DFT results

Within ωB97X-D3(BJ), gaseous Hf(SiCl3)Cl3⁻ (doublet, anion of: trichloro(trichlorosilyl)hafnium) is found to have a largest Cl–Hf–Si bond angle of 125 deg.